compound	symmetry	method	mean atomic volume [Å³ per atom]
SrCa2(O2)3	P63/mmc	DFT-r2SCAN	15.0